Crystal, Symmetry, Theory, Result
MgHg3Se4, P-43m, DFT-LDA, G_Hill 14.38 GPa; Young's modulus (Voigt–Reuss–Hill average) 39.70 GPa; stiffness matrix element C11 65.92 GPa; stiffness matrix element C12 50.31 GPa; stiffness matrix element C44 21.62 GPa; Poisson's ratio ν_H in the Hill approximation 0.381
hexagonal Cu4 Pt1 Sr1, P-6m2, PET-OMAD-S (machine-learned potential), G_Hill 43.95 GPa; Young's modulus (Voigt–Reuss–Hill average) 115.8 GPa; stiffness matrix element C11 146.3 GPa; stiffness matrix element C12 74.27 GPa; stiffness matrix element C13 79.54 GPa; stiffness matrix element C33 205.7 GPa